DFT results

crystal & case & method & remark & shortest bond from adsorbate Cl to surface Mo [Å] \\
\hline
Cl atom adsorbed on the Mo(111) surface & - & rev-vdW-DF2 & - & 2.49 \\
single chlorine atom adsorbed on the clean β-Mo$_2$N(001) surface & 0.69/nm² coverage & r2SCAN+rVV10 & the surface is metastable, as it has a lower form; a bond of the surface opens & 2.55 \\